ωB97X-D3(BJ) gives the exit-channel complex of the gas-phase TaBr$_5$ + GeH$_3$ → TaBr$_4$ + GeH$_3$Br abstraction (multiplicity = 2) a Ta–Br separation for the bond that undergoes scission in the reaction of 2.79 Å, a MBO(Ta–Br) for the bond broken during the reaction of 0.39, a r(Ge–Br) for the bond made in the reaction of 2.35 Å and a Ge-Br Mayer bond order (bond formed by the reaction) of 0.85.